1. SrCdAsI (R-3m, no. 166): OFR2 effective mass of electrons 0.14 m₀
2. PtAu4Ag4 (I4/mmm, no. 139): GGA-PBEsol formation energy per atom -0.04 eV/atom
3. Ti3Ir2Ge3 (P-62m, no. 189), (10-10) surface plane, 18.3 Å film: GGA-PBEsol vacuum work function 4.64 eV
4. ZrPtGe (Pnma, no. 62), (0 0 1) surface plane, 15.3 Å film: mBEEF average DOS within approximately ±0.2 eV of the Fermi level 0.405 states/eV per atom
5. Gd2Ge2O7 (C2/m, no. 12): HSEsol theoretical bandgap energy 5.51 eV
6. YbRu2Ge2 (I4/mmm, no. 139), neutral missing germanium atom (V(Ge)), 25-atom cell, from the pure elements: PET-OMat-S (machine-learned potential) defect formation energy 3.20 eV
7. Au2Ag3, (0001) film, about 12 Å thick ({111} on the underlying cubic axes), with Pd for the outermost Ag: LDA+SOC average DOS within approximately ±0.2 eV of the Fermi level 0.596 states/eV per atom
8. PtAg5, slab model of the (10-10) surface, about 13 Å thick ({11-20} on the underlying hexagonal axes), with Hg for the outermost Ag: HISS theoretical bandgap energy 0.00 eV
9. MgCu2SiS2Se2 (C2, no. 5), phosphorus incorporated on the sulfur sublattice (P(S)), 1 in 8: GGA-PBEsol theoretical width of the largest electronic gap close to EF 1.099 eV, theoretical E_gap (HOMO-LUMO) 0.000 eV
10. SnSi2Ge3 (C2/m, no. 12), (1 0 0) surface plane, 17.2 Å film, hydrogen-capped: HSE theoretical smallest valence-to-conduction band gap at the same k-point 1.112 eV
11. PdCu2 (I4/mmm, no. 139), neutral missing copper atom (V(Cu)), 27-atom cell: r²SCAN average outward displacement of the defect's nearest neighbors -0.033 Å, maximum host-atom displacement 0.197 Å
12. Sr4TiCoO8 (Cmmm), N substituting for O (next to 1 Co), 1 in 16: HSE lattice constant a 5.414 Å, cell parameter along the b axis 12.48 Å, length of lattice vector c 5.413 Å, mean distance between the dopant and the closest atom 1.733 Å, volume change per atom 1.193 %
13. CdI2 (P-3m1, no. 164), 2D form, 1 layer: PET-MAD-S 1.6 (machine-learned potential) (remark: doubtful: it includes the strain energy of another functional's geometry) formation energy per atom -0.86 eV/atom
14. A15 Ta3Au (Pm-3n, no. 223), platinum incorporated on the gold sublattice (Pt(Au)), 1 in 8: HSE substitution energy E_sub -1.88 eV
15. NaRuPb2O6 (P21/c, no. 14), (0 0 1) surface plane, 12.1 Å film: GGA-PBEsol vacuum work function 4.43 eV
16. TiTaAl2 (P4/mmm, no. 123), gallium incorporated on the aluminum sublattice (Ga(Al)), 1 in 16: HSE average DOS within approximately ±0.4 eV of the Fermi level 0.440 states/eV per atom
17. Ge3Ga2Si31 (Fmm2), far pair: DFT-LDA (remark: doubtful: it includes the strain energy of another functional's geometry) energy of the pair relative to the two isolated defects 0.055 eV
18. TiTa6W5 (Immm, no. 71): GGA-PBEsol average volume per atom 16.6 Å³ per atom
19. Ta3V8Au (P3m1, no. 156): r²SCAN lattice constant a 5.025 Å, length of lattice vector c 8.108 Å
20. Ta3Nb2Mo (Cmmm, no. 65): PET-OMAD-S (machine-learned potential) formation energy per atom -0.06 eV/atom
21. MoIr2 (Cmcm, no. 63), (0 1 0) surface plane, 14.3 Å film: GGA-PBEsol vacuum work function 5.57 eV
22. CsO2Cl (Cmcm, no. 63), (1 0 0) surface plane, 6.5 Å film: PBEsol+D3 electron affinity (EA) 1.58 eV
23. In6AlP5Sb2 (R3m, no. 160), sulfur incorporated on the phosphorus sublattice (S(P)) (site 2 of 5), 5% S: r²SCAN (remark: doubtful: the k-mesh, or the interpolation on it, may be too coarse) mean dopant–neighbour distance over the 4 closest atoms 2.663 Å
24. FrRbMnF6 (F-43m, no. 216), (1 1 0) surface plane, 12.5 Å film: HSE net magnetic moment μ 0.33 μB per atom